Calculated properties

tetragonal NbFeO4 (No. 109) | r²SCAN+rVV10 | formation energy from the elements -2.41 eV/atom